Computed values

Ge5Si (Imm2), -0.75% biaxial strain in the (001) plane / Tersoff (force field) / volume: 22 A^3/atom
In3PSb2 (P3m1), on the lattice of In3AsSb2 / DFT (PBEsol) / avg. NN distance rNN: 2.709 angstrom / average P-site bond length (4 nearest neighbors): 2.669 angstrom
Pt6TiSi2 (P-6), -3% biaxial strain in the (0001) plane / DFT (r2SCAN) / density of states within about 0.2 eV of the Fermi energy: 0.214 states/eV per atom / energy relative to the unstrained structure: 18.13 meV atom⁻¹ / mean in-plane stress (negative in compression): -6.453 GPa
SnHfS3Se (Cm), +2% biaxial strain in the (001) plane, other dimensions held / PBE+D3(BJ) (remark: doubtful) / density of states within about 0.2 eV of the Fermi energy: 0.094 states/eV per atom